According to HSE06 on r2SCAN geometries, a Zn atom (neighbours O at 1.90, 1.91 and 2.03 Å; H at 1.80 Å; nearest metal Ga at 3.07 Å; 1.8 Å from the defect) at an O vacancy holding one H (charge +1; as H on metal; the missing O was bonded to 1 In, 1 Ga and 1 Zn; nearest metals Zn at 1.9 Å, Ga at 2.0 Å, In at 2.2 Å, Ga at 2.6 Å and Ga at 2.9 Å) in a-InGaZnO$_{4}$ (remark: such values missed their lab check; a learned potential made the glass) has a ⁶⁷Zn quadrupolar coupling constant C_Q of 19.6 MHz and an electric field gradient asymmetry parameter of 0.87.